DFT results

With DFT-r2SCAN, we obtain for PtPd2Rh3La3Ca3 (C2) a volume of 23.4 Å³ per atom.
Calculations on monocalcium aluminate (P2_1/m) (-0.8% (001) biaxial strain) with DFT-HSE06 yield a lowest optical phonon at the zone centre (negative if imaginary) of 159.0 cm⁻¹.